{"formula": "otherwise H-covered Si(001)-2×1, calculated in a cell of four dimers", "case": "reaction Cl* + H* → HCl(g) (recombinative desorption) at the two atoms of one dimer (Si-Cl and Si-H), surface supercell of 1.18 nm²", "xc": "HSE06-D3(BJ)//r²SCAN+rVV10 with a ωB97M-V cluster correction", "remark": "r2SCAN+rVV10 missed its lab check on barriers; no saddle was found", "energy barrier [eV]": 3.12}
{"formula": "β1-NiZn", "sg": "P4/mmm", "case": "r2SCAN structure", "xc": "PBEsol + Boltzmann transport with a constant mean free path", "remark": "the same calculation in r2SCAN missed its lab check; so anisotropic that a polycrystal's value can lie far from the mean", "ordinary low-field Hall coefficient R_H for B ∥ a at 295 K (negative for electrons) [×10⁻¹⁰ m³/C]": -0.296, "low-field ordinary Hall coeff. (295 K, B ∥ c, n-type negative) [×10⁻¹⁰ m³/C]": 0.960, "295 K ordinary Hall coeff. (low field, avg. over directions, − for electrons, + for holes) [×10⁻¹⁰ m³/C]": 0.123}
{"formula": "Cl_Ni substitutional defect at the (110) twin boundary of MnP-type NiSi", "case": "1.47 solute atoms/nm²", "xc": "PBEsol + Landauer transport", "remark": "the same calculation in r2SCAN missed its lab check on pure metals' clean boundaries", "additional specific resistance due to the solute [fΩ m²]": 0.46, "ASR (area-specific resistance) [fΩ m²]": 1.60, "mean electron reflectance [%]": 49.8, "areal Landauer conductance [×10¹⁵ S/m²]": 0.3102}
{"formula": "protolytic elimination of HCl from SiH2Cl2 + CH3CH(CH3)OH to form SiH2ClOCH(CH3)2 in the gas phase", "xc": "transition-state theory with Eckart tunneling on ωB97M-V//ωB97X-D3(BJ)", "remark": "this method missed its lab check on rates", "log10 of the high-pressure-limit rate constant (cm³ molecule⁻¹ s⁻¹) at 100 °C": -19.3, "log10 of the high-pressure-limit rate constant (cm³ molecule⁻¹ s⁻¹) at 200 °C": -18.5, "log10 of the high-pressure-limit rate constant (cm³ molecule⁻¹ s⁻¹) at 300 °C": -17.9, "log10 of the high-pressure-limit rate constant (cm³ molecule⁻¹ s⁻¹) at 400 °C": -17.5}
{"formula": "reactant complex of the gas-phase reaction MoO2Br2 + Si(OH)(OSiH3)3 → MoO2(OSi(OSiH3)3)Br + HBr", "case": "singlet; second reactant: a molecular model of a lone silanol; surface modeled: silica", "xc": "r²SCAN-D4//ωB97X-D3(BJ)", "remark": "not checked against measurements", "enthalpy at 298 K with respect to the infinitely separated reactants [kJ mol⁻¹]": -40.0}
{"formula": "O interstitial in amorphous In-Zn-O (In:Zn = 5:1)", "case": "at a site where it rests at charge 0 as a peroxide ion, with O bonded to In at 2.31 Å, In at 2.36 Å, In at 2.42 Å, and O bonded to Zn at 2.06 Å, In at 2.20 Å, In at 2.39 Å, Fermi level at the conduction band minimum, against ½O2", "xc": "HISS", "remark": "a learned potential made the glass; not checked against measurements, and a related check on crystals missed; one site in one model", "energy of formation for charge state 0 [eV]": 0.14, "energy of formation for charge state -2 [eV]": -1.32}
{"formula": "HfO2 (polar orthorhombic Pca2₁) doped with Mg on 3.12% of the cation sublattice and charge-balanced by vacancies on 1.56% of O sites", "case": "(001)-oriented film at +3% epitaxial strain, biaxial, one Hf31MgO63 special quasirandom structure, uniform switching through the Pbcm phase, oxygen ions passing through the cation planes", "xc": "LDA", "remark": "the same calculation in r2SCAN+rVV10 missed its lab check; real films switch at far lower fields", "intrinsic coercive field from the maximum slope of the switching path, forward [MV/cm]": 16.1, "intrinsic switching field from the maximum slope of the energy path, backward [MV/cm]": 16.0}
{"formula": "cubic rocksalt (B1) GaN with zinc and zirconium substituting 25% and 25% of the cations, respectively", "case": "zero pressure, one Ga24Zn12Zr12N48 SQS", "xc": "r²SCAN+rVV10", "effective coordination number of N": 5.6, "average bond distance of N to its bonded neighbors [Å]": 2.162}
{"formula": "Li single atom on pristine InSe monolayer, free-standing", "xc": "rev-vdW-DF2 on r²SCAN+rVV10 geometries", "remark": "not checked against measurements", "barrier to cross the sheet from its landing position [eV]": 1.10}
{"formula": "pristine am-InGaZnO4 surface", "case": "intact adsorbed GaMe3, adsorbed at a surface density of 0.86 × 10¹⁴ per cm²", "xc": "r²SCAN on r²SCAN+rVV10 geometries", "remark": "one small patch, and a learned potential made the glass; at best metastable, as a reacted form is lower", "ΔE_vac relative to the adsorbate-free surface [eV]": -0.41}
{"formula": "Si3Ge (space group P-4m2) in which In replaces 1.56% of the Ge atoms (1.9×10²⁰ cm⁻³)", "case": "ordered alloy, neutral dopants in a periodic supercell, undoped r2SCAN lattice parameters, without SOC", "xc": "r2SCAN", "remark": "not checked against measurements", "dopant scattering strength for holes 0.08 eV from the band edge at scattering vector 0.40 Å⁻¹, as rms matrix element times cell volume [eV Å³]": 310}
{"formula": "clean Ru(0001)", "case": "RuO4 adsorbed on a full inhibitor layer of ethanethiol (bound by EtSH → C2H5S* + ½ H2; 6.3 per nm²), supercell area of 1.57 nm²", "xc": "rev-vdW-DF2//r²SCAN+rVV10", "remark": "not checked against measurements; it binds more strongly between the inhibitors; the adsorbed precursor is ionized, so this holds only at about one per cell", "molecular E_ads, negative for exothermic adsorption [eV]": -1.04}
{"formula": "amorphous SiO2 with 4.1 OH per nm²", "case": "reaction O-H* + HfCp2Me2 → O-Hf(C5H5)2Me* + CH4 (HfCp2Me2 = bis(cyclopentadienyl)dimethylhafnium) at a full inhibitor layer of (dimethylamino)trimethylsilane (bound by SiMe3(NMe2) + H* → SiC3H9* + C2H7N; 2.8 per nm²), 1.45 nm² cell, gas at 10 Pa", "xc": "transition-state theory on r²SCAN+rVV10", "remark": "not checked against measurements; an upper limit; from a constrained structure, not a true saddle; one patch of a glass that a learned potential made; the slab has a lower form; the true top may be higher; with estimated vibrations", "E_a(from adsorbed state, 250 °C) in the Arrhenius rate law [eV]": 2.45, "log10 of the prefactor of the reaction from the adsorbed state in s⁻¹ at 250 °C": 12.1, "log10 of the rate constant from the adsorbed state in s⁻¹ at 250 °C": -11.6, "log10 of the reaction probability per surface collision at 250 °C": -24.8}
{"formula": "wurtzite InN", "sg": "P63mc, hexagonal", "case": "boron interstitial (B_i), Δμ_i = 0 for all elements, relative to the elemental phases", "xc": "rev-vdW-DF2 with HSE06 band edges", "remark": "an unsure finite-size correction; a lower state may be missing; not checked against measurements", "energy of defect formation with the Fermi level at the gap centre [eV]": -1.38, "stable charge state q at midgap E_F [e]": 3}
{"formula": "amorphous indium gallium zinc oxide with an atomic ratio of In:Ga:Zn = 4:2:3", "case": "In atom (bonded to 5 O; 3.77 Å from the defect) at interstitial H (charge -1; as a hydroxyl; nearest metals In at 2.6 Å, In at 2.7 Å, In at 3.0 Å, Zn at 3.0 Å and In at 3.2 Å)", "xc": "r2SCAN", "remark": "not checked against measurements; a learned potential made the glass; metals trap two of the electrons, and in HSE06 such forms are almost never as stable as charge +1; without the cell's charged background, about 0.2 eV higher per unit of positive charge; with the core hole its sign may differ", "ΔE_B(In 1s, initial state) with respect to the pristine-film In average [eV]": 0.01, "initial-state In 1s core-level shift (CLS) from the same atom's binding energy in the pristine structure [eV]": 0.12}
{"formula": "a free-standing (11-20) film of 10 cation layers cut from wurtzite (P63mc) AlN", "case": "in-plane lattice relaxed, with areas as cut, bare", "xc": "r²SCAN+rVV10", "remark": "not checked against measurements", "surface energy (mean of both faces) [J m-2]": 2.74, "total energy minus that of bulk wurtzite (B4, P63mc) [meV per cation]": 456.7, "magnitude of the vacuum-level offset between the two faces [eV]": 0.00}
{"formula": "one Mo atom on free-standing pristine monolayer 1H-WSe2", "case": "where it lands", "xc": "r²SCAN+rVV10", "Mo Bader charge [e]": 0.33, "Hirshfeld moment on Mo [μB]": 5.04, "total spin moment M_tot [μB]": 6, "nearest-neighbour Mo–Se distance [Å]": 2.85}
{"formula": "Ta substituting for one Ir atom at a depth of 1.8 Å in Ir(100)", "xc": "r²SCAN+rVV10 on rescaled rev-vdW-DF2 geometries", "remark": "the same calculation in rev-vdW-DF2 missed its lab check on pure metals; the real surface reconstructs, unlike this one", "reaction energy ΔE for host + Ta(s) → Ta-substituted host + Ir(s) [eV]": -2.61, "segregation energy relative to the equivalent site 3.8 Å below the surface (negative if this site is favored) [eV]": -0.56}
{"formula": "a-In-Ga-Zn-O (In:Ga:Zn = 4:1:1) containing an H_i defect", "case": "174-atom model no. 7", "xc": "DD-PBE0 + transition-state theory with r²SCAN prefactors", "remark": "a learned potential made the glass; the activation energy is too high, to judge by measurements; corrected for the glass's own relaxation", "log10 of the defect diffusion coefficient in cm²/s for charge state +1 at 100 °C": -15.5, "log10 of the defect diffusion coefficient in cm²/s for charge state +1 at 200 °C": -12.5, "log10 of the defect diffusion coefficient in cm²/s for charge state +1 at 300 °C": -10.5, "log10 of the defect diffusion coefficient in cm²/s for charge state +1 at 400 °C": -9.2}
{"formula": "2H-WS2", "sg": "P63/mmc", "case": "Ag on W's site, in the growth that favours it most, with chemical potentials relative to the elements of -0.12 eV for Ag and -2.59 eV for W", "xc": "r²SCAN+rVV10 with HSE06 band edges", "remark": "the defect may not keep this charge in a larger cell; an unsure finite-size correction; not checked against measurements", "E_form at the VBM (q = -4) [eV]": 9.66}
{"formula": "bond-breaking step that turns adsorbed CH3N into adsorbed CH2N plus hydrogen adatom on Al/Sc-terminated Al3Sc(111)", "xc": "optB88-vdW//rev-vdW-DF2", "remark": "the same calculation in rev-vdW-DF2 missed its lab check", "E_a from the adsorbed reactant [eV]": 0.98}
{"formula": "clean TiN(100)", "case": "MoO2Cl2 adsorbed on a full inhibitor layer of benzotriazole (bound by benzotriazole → C6H4N3* + ½ H2; 5.0 per nm²), supercell area of 1.78 nm²", "xc": "transition-state theory on optB88-vdW//r²SCAN+rVV10", "remark": "not checked against measurements; its electronic state is in doubt; with estimated vibrations", "log10 of the molecular desorption rate constant in s⁻¹ at 250 °C": 12.4}
{"formula": "amorphous Ga-Zn oxide (Ga:Zn = 5:1)", "case": "O atom (neighbours Ga at 1.85 Å (which has 4 O), Ga at 1.88 Å (3 O), Zn at 2.18 Å (5 O); 2.71 Å from the defect) at an O vacancy (charge 0; the missing O was bonded to 3 Ga; nearest metals Ga at 1.5 Å, Ga at 1.9 Å, Ga at 2.5 Å, Ga at 3.1 Å and Ga at 3.5 Å)", "xc": "r²SCAN ΔSCF", "remark": "not checked against measurements; a learned potential made the glass", "O 1s binding energy relative to the average for oxygen in the defect-free film [eV]": -0.39}
{"formula": "anatase TiO2", "sg": "I41/amd, tetragonal", "case": "carbon diffusing interstitially, path: the lowest for long-range travel, charge +4", "xc": "HSE06", "remark": "not checked against measurements", "lowest principal component of the activation elastic dipole tensor, transition state minus the orientation average of the ground state (positive if the crystal expands) [eV]": 0.5, "middle eigenvalue of ΔP = P_saddle − ⟨P_ground state⟩, with ⟨ ⟩ the average over orientations (positive for lattice expansion) [eV]": 2.9, "largest principal value of the saddle-point elastic dipole tensor relative to the orientationally averaged ground-state dipole tensor (positive for lattice expansion) [eV]": 4.5}